First-principles data

At the ωB97X-D3(BJ) level, gaseous Ta(OH)3Cl2 shows a dipole moment of 2.68 D. At the DD-r2SCAN level, the Ti_Ga-Be_Ga complex in beta-Ga2O3 (space group No. 12) (ground-state configuration in each charge state) (remark: the supercell may bias an open shell's anisotropy; not checked against measurements) shows a slope of the formation energy with tensile biaxial strain in the (001) plane (charge -1, Fermi level at the valence band top) of 31 meV/% and a slope of the formation energy with tensile strain under uniaxial stress along [100] (charge -1, Fermi level at the valence band top) of 5 meV/%. At the HSE level, a regular Si-Si bond with 2 added H atoms near the SiO2/Si0.5Ge0.5(001) interface, Si0.5Ge0.5 strained to Si (1.6 angstroms inside the Si0.5Ge0.5 from interface 1) (remark: one site in one model; the passivant doesn't stay bonded at the defect; the defect moves or rebonds away from this site; its rebonding leaves an atom further out short of a bond; its depth differs with its charge) shows a net spin moment (charge state +1) of 1 μB and a largest Hirshfeld spin of one atom, on Si (charge state +1) of 0.50 μB. At the rev-vdW-DF2//r2SCAN+rVV10 level, the reaction HCl(g) → HCl(surface, split or whole) on 4H-SiC(000-1):H (one H per top C atom) following adsorption of 1.0 HCl per square nanometre (0.98 nm² supercell) (remark: r2SCAN+rVV10 missed its lab check on metals; a rebuilt layer, which a real surface needn't reach; on the hexagonally stacked one of this polytype's two terraces) shows a mean reaction energy (from zero up to this coverage) of -0.46 eV. According to GGA-PBEsol, the band of the antisymmetric Ge-H stretch of GeH2 bonded to two Ge (one mode per cell) at the reacting site after the step Ge2H6(g) → Ge2H5* + H* (at the two atoms of one dimer (bare Ge and bare Ge)) on otherwise H-covered Si(001)-2×1 (2.4 nm² cell) (remark: not checked against measurements; the product may have lower forms; rough, from few k-points) has an infrared intensity (per cell, summed over both in-plane directions) of 61 km/mol. According to r2SCAN+rVV10, isolated Ti(ads) on biaxially strained Cu(110) (ε = −3%, compressive) (remark: this method missed its lab check on metal adatoms; the adatom is metastable, as it's lower once it enters or rearranges the surface) has an adsorption energy from the free atom (negative if bound) of -3.922 eV. According to HSE06 (relaxed in HSE06), oxygen vacancy in amorphous indium–gallium–zinc oxide (In:Ga:Zn atomic ratio 2:3:1) (no. of sampled sites that can trap electrons: 32, Fermi level position: CBM) (remark: a learned potential made the glass; not checked against measurements) has a share of sites whose stable charge is +2 of 59 % and a share of sites whose stable charge is 0 of 41 %. At the r2SCAN on HSE06 geometries level, the F_i-Li_Ga complex in wurtzite GaN (space group No. 186) (charge -2, spin 1/2, about Cs symmetry, nucleus: Ga with 4 N at 1.88 to 1.97 Å, 1.88 Å from the atom with the most spin) shows a quadrupole coupling eQVzz/h of ⁶⁹Ga of 19.6 MHz and a net spin on the atom (in its Voronoi cell) of -0.005 electrons. At the HSE level, the N_O-N_O complex in bixbyite In2O3 (space group No. 206) (q = +2, S = 1, approximate C2 symmetry) (remark: such values missed their lab check; not corrected for spin contamination) shows a zero-field splitting D (spin-spin part only) of 21041 MHz and a size of the zero-field splitting E (spin-spin part only) of 237 MHz. At the r2SCAN+rVV10 level, Mn3 cluster on freestanding monolayer MoS2 with one in 16 top S atoms missing (lowest-energy structure found, unreacted with the surface) (remark: this method missed its lab check; rests on an intact structure that is metastable against reacting with the surface; the flat form isn't level) shows a binding energy per atom against free atoms (positive if bound) of 2.45 eV. At the GGA-PBEsol level, the band of the symmetric Mo-O stretch of O bonded to two Hf and Mo (one mode per cell) at the reacting site after the step O-H* + O-MoO2Cl* → (O)2MoO2* + HCl (earlier: MoO2Cl2 binds at O-H and loses Cl as HCl) on HfO2(001) (monoclinic, hydroxylated, 7.6 bridging OH/nm²) (1.1 nm² surface cell) (remark: the product may have lower forms) shows a mean length of the stretching bonds of 1.953 Å. At the r2SCAN with half a core hole level, an O atom (neighbours Ga at 1.92 Å (which has 4 O), Ga at 1.94 Å (4 O), Ga at 2.02 Å (4 O), Zn at 2.05 Å (4 O); 3.96 Å from the defect) at an O vacancy (charge +2; the missing O was bonded to 2 Ga and 1 Zn; nearest metals Ga at 2.0 Å, Ga at 2.1 Å, Zn at 2.5 Å, Ga at 3.3 Å and Ga at 3.4 Å) in non-crystalline Ga-Zn oxide of metal composition Ga:Zn = 1:1 (1 eV broadening, energies calibrated against the measured ZnO peak) (remark: such values missed their lab check; a learned potential made the glass) shows an onset of the O K-edge absorption (where the cross-section reaches 0.25 Mb) of 533.21 eV, a centroid of the O K-edge absorption (over 528 to 548 eV) of 539.26 eV, a peak energy of the O K-edge absorption (1st of 2 peaks) of 535.5 eV and a peak energy of the O K-edge absorption (2nd of 2 peaks) of 538.5 eV.